First-principles data

compound	symmetry	case	theory	remark	result
MnNi5	Cmmm	-	SevenNet-l3i5 (machine-learned potential)	-	bulk modulus 171 GPa
ZrW2HfC4	C2/m	-	MACE-MPA-0 (machine-learned potential)	-	bulk modulus 342 GPa
Ti3As	Pm-3n	-	rSCAN	-	density of states within about 0.2 eV of the Fermi level 1.451 states/eV per atom
Zr6RuRh	I4/mmm	-2.4% isotropic strain within the (001) plane	PET-MAD-S 1.6 (machine-learned potential)	-	volume 20 Å³/atom
Cs2CoSeSF	Cm	uniaxial strain ε = -1% along [11-20]	PBEsol	doubtful: it relaxed to a cell whose proportions differ from the given one's by over 8%	hole mass (harmonic mean over directions) 2.599 m_e; energy relative to the unstrained cell 0.492 meV/atom; uniaxial stress, positive in tension -0.727 GPa
YCu2GeP	I4mm	-	HISS	-	calculated band gap 0.0 eV
K2SI3Br3	Fmm2	+2.4% biaxial strain in the (001) plane	r2SCAN+D3(BJ)	-	calculated smallest direct gap 1.322 eV
CdSnSeTe	Amm2	-	r2SCAN+rVV10	-	density 6.540 g/cm³; mean distance to the nearest neighbour 2.846 Å; lattice constant a 4.371 Å; lattice constant b 4.091 Å; lattice constant c 12.43 Å; mean distance from the Cd site to its 5 nearest neighbours 2.996 Å
LaBiO2Te	P21/m	-	r²SCAN	-	formation energy -2.1 eV/atom
BaLaFeSnO6	Pc	same cell size and shape as SrLaFeSnO6	HSE06	-	shear modulus (Hill average) 84.68 GPa; Young's modulus (Hill average) 221.1 GPa; largest spin moment on one atom 4.157 μB; Poisson's ratio (Hill average) 0.306; longitudinal speed of sound in a polycrystal 6.510 km/s; transverse speed of sound in a polycrystal 3.443 km/s
Pd2CoNi4	Imm2	-	r²SCAN	-	density of states within about 0.2 eV of the Fermi level 1.067 states/eV per atom; spin polarisation near the Fermi level -75.53 %; largest spin moment on one atom 2.121 μB
VCo4Si5	P3m1	-	MACE-MPA-0 (machine-learned potential)	-	bulk modulus 160 GPa